DFT results

[DFT-r2SCAN] hexagonal FeMnSi [P-62m]: transverse elastic wave velocity in the polycrystal = 3.675 km/s, θ_D from the mean sound velocity = 530.8 K
[DFT-r2SCAN] orthorhombic PtTa8 [Fmmm], Ti_Ta (next to 8 Ta), substitution level 1/32: substitution energy = 0.16 eV
[DFT-HSE06] monoclinic BaH4I2O2 [C2/c], S_I, substitution level 1/8: unit-cell parameter a = 11.34 Å, b-axis lattice constant = 7.598 Å, unit-cell edge length c = 8.651 Å, change in cell volume per atom = -0.806 %
[DD-r2SCANH] monoclinic Ag2Ga2SeTe3 [C2], Sb_Te (site 2 of 2), substitution level 1/12: calculated largest gap near E_F = 0.509 eV, calculated E_gap (HOMO-LUMO) = 0.441 eV, total spin magnetic moment of the cell = 0.999 μ_B, highest spin magnetic moment among all atomic sites = 0.378 μ_B
[PET-OMat-S (machine-learned potential)] Sc5PBi3As [Imm2]: G_VRH = 33.85 GPa, E_VRH = 87.09 GPa, highest Γ-point phonon frequency of the simulation cell = 295.7 1/cm, formation energy referenced to the Immm phases of Sc5PBi4 and Sc5PAs4 = 10.95 meV atom⁻¹, isotropic Poisson ratio (VRH) = 0.286, longitudinal acoustic velocity (polycrystalline average) = 4.154 km/s
[DFT-PBEsol] monoclinic Mn2S4Ti [C2/m]: volume = 15.2 Å³ per atom
[r2SCAN+SOC] monoclinic CN5Nb4Ta2 [C2/m]: volume = 10.7 Å³ per atom
[DFT-r2SCAN] triclinic AsBiCoO5 [P-1], Sn_Bi, substitution level 1/4: substitution energy = 0.25 eV
[r2SCAN+rVV10] rhombohedral BiGaGeTe4 [R3m], atomically thin sheet, 1-layer (remark: doubtful: the gap is so narrow that the bands may be crossed or inverted): calculated direct band gap = 0.506 eV
[DFT-HSE06] LaPdAuGe2 [P4/nmm], (100) surface, 4.4 Å film: calculated band gap = 0.00 eV
[DFT-PBEsol] tetragonal BaGe2PdRh [I-4m2], H_i^{0}, 25-atom simulation cell: N(E) within ~0.4 eV of E_F = 0.586 states/eV per atom
[DFT-PBEsol] trigonal GeSi2Sn [P-3m1], As_Ge, substitution level 1/8: N(E) within ~0.4 eV of E_F = 0.158 states/eV per atom